Computed values

cubic Al2MoNi (space group Fm-3m) was studied in LDA, where its incompressibility equals 179 GPa.
L11 PtAg (space group R-3m) was studied in AM05, where its theoretical band gap equals 0.0 eV.